Al4HfC4 (P-3m1), dilute Bi impurity | r²SCAN (remark: it replaces Al; with a chemical potential of -0.39 eV for the replaced atom) | solution energy E_sol (elemental solute reference): 3.80 eV
SrMgB2O5 (P21/c), Mg on Sr's site | HSE06 | trap level E_t − E_v (0/1+): 0.65 eV | trap depth E_c − E_t (0/1+): 5.97 eV | trap level E_t − E_v (2-/0): 5.77 eV | trap depth E_c − E_t (2-/0): 0.86 eV